Calculated properties

monolayer ZnPS3 stacked on monolayer ZrS2 by r2SCAN+rVV10 with HSE06 band edges -> electron barrier from the lower sheet into the upper 1.69 eV
monolayer PtO2 stacked on monolayer PbFI by r2SCAN+rVV10 with HSE06 band edges -> electron barrier from the lower sheet into the upper -0.632 eV